compound & space group & case & theory & theoretical E$_{g}$ [eV] \\
\hline
LiHgBr3 & C2/m & +1% biaxial strain in the (001) plane & sX-LDA & 2.72 \\
LaN & Fddd & on the lattice of LaO & LDA & 0.00 \\
CdSiS$_{3}$ & R-3 & - & rVV10 & 0.92 \\
Ti3Si & Cmcm & - & HSE06 & 0.00 \\
La2Sc3In2N7 & R3m & on the lattice of Y2Sc3In2N7 & mTASK & 1.18 \\
ordered Rb$_{0.5}$K$_{0.5}$BrF & Cmcm & -1.5% biaxial strain in the (100) plane & HSE06 & 3.44 \\
CaMg$_{5}$Se$_{6}$ & C2/m & +0.5% biaxial strain in the (100) plane & PBE0 & 3.67 \\
NiAuCu$_{2}$Sn$_{8}$ & I4/mmm & - & HSE06 & 0.00 \\